amorphous InGaZnO4, O atom (bonded to 2 In, 1 Ga and 1 Zn; 3.60 Å from the defect) at interstitial H (charge -1; as a hydroxyl; nearest metals Zn at 2.2 Å, Ga at 2.2 Å, Ga at 2.6 Å, Zn at 2.8 Å and In at 3.1 Å) / r²SCAN (remark: not checked against measurements; a learned potential made the glass; metals trap two of the electrons, and in HSE06 such forms are almost never as stable as charge +1; includes a lasting rearrangement of the glass; without the cell's charged background, about 0.2 eV higher per unit of positive charge; with the core hole its sign may differ) / O 1s binding energy shift in the initial-state approximation, relative to the O mean in the pristine film: -0.34 eV / initial-state chemical shift of the O 1s XPS binding energy from the same atom's defect-free value: -1.14 eV